{"compound": "M-phase (P21/c) HfO2 (111) film with 2 layers of metal ions and vacuum on both sides", "system": "in-plane lattice: relaxed, reference area: as cut, surfaces: bare", "method": "r2SCAN+rVV10", "remark": "not checked against measurements; the film left that phase as it relaxed, and what it became depends on the search; the k-mesh can miss a band edge", "ionisation energy (mean of both faces) [eV]": 7.83, "electron affinity (mean of both faces) [eV]": 2.62, "theoretical band gap (counting any surface states) [eV]": 5.21}
{"compound": "clean (001) surface of C54-type TiSi2", "system": "reaction HfCp(NMe2)3 → Hf(C5H5)(NMe2)2* + NMe2* (HfCp(NMe2)3 = (cyclopentadienyl)tris(dimethylamido)hafnium), 1.57 nm² of surface per supercell", "method": "RPBE//r2SCAN+rVV10", "remark": "r2SCAN+rVV10 missed its lab check on barriers; a higher saddle may lie on the way; other bonds change too; the slab has a lower form", "transition-state energy (relative to the separated reactants) [eV]": 0.72, "largest barrier from a minimum on the path itself [eV]": 0.07}
{"compound": "free pair of neutral titanium and rhodium atoms", "system": "lowest-energy state found, with respect to the isolated atoms", "method": "scalar-relativistic MP2", "remark": "not checked against measurements", "interaction energy (0.3 Å apart) [eV]": 6744.1, "interaction energy (0.35 Å apart) [eV]": 4512.6, "interaction energy (0.4 Å apart) [eV]": 3148.9, "interaction energy (0.45 Å apart) [eV]": 2265.9, "interaction energy (0.5 Å apart) [eV]": 1668.8, "interaction energy (0.6 Å apart) [eV]": 952.7}
{"compound": "Sc- and Nb-codoped o-ZrO2 (Pca2₁), Sc at 6.25% and Nb at 6.25% of the cation sublattice", "system": "unstressed, disorder represented by a single Zr28Sc2Nb2O64 quasirandom cell", "method": "r²SCAN", "remark": "not checked against measurements", "lattice constant a [Å]": 5.277, "lattice constant b [Å]": 5.055, "lattice constant c [Å]": 5.085}
{"compound": "alpha-quartz SiO2", "space_group": "P3221", "system": "Sn on Si's site, charge -1, spin 1/2, about C1 symmetry, nucleus: O with 1 Si at 1.59 Å and 1 Sn at 2.03 Å, 2.03 Å from the atom with the most spin", "method": "HSE", "remark": "a lower, rearranged state exists", "isotropic ¹⁷O hyperfine coupling a [MHz]": -123, "axial ¹⁷O hyperfine coupling b (A∥ = a + 2b) [MHz]": -28.6, "quadrupole coupling eQVzz/h of ¹⁷O [MHz]": 3.59, "field-gradient asymmetry η": 0.82, "net spin on the atom (in its Voronoi cell) [electrons]": 0.177, "net s spin on the atom (in its PAW sphere) [electrons]": 0.015}
{"compound": "W (wolfram)", "space_group": "Im-3m, cubic", "system": "randomly distributed substitutional Si on W sites, concentration of 6.0 per 100 host sites", "method": "r2SCAN on PBEsol geometries", "density of states at the Fermi level [states/(eV atom)]": 0.37}
{"compound": "gas-phase reaction SiH3(OEt) → SiH4 + MeCHO", "method": "r2SCAN-D4//PBE0-D3(BJ)", "remark": "not checked against measurements", "reaction enthalpy at 298 K [kJ/mol]": 145.4}
{"compound": "OH-covered Si-terminated ZrSi2(021) (c < a < b setting)", "system": "slab area 0.92 × 10⁻¹⁴ cm² per cell", "method": "rev-vdW-DF2", "remark": "the surface itself rearranges; lies above a mixture of thinner and denser layers in rev-vdW-DF2", "work function (10.9 per nm²) [eV]": 3.17, "mean Bader charge per adsorbate (10.9 per nm²) [e]": -0.82}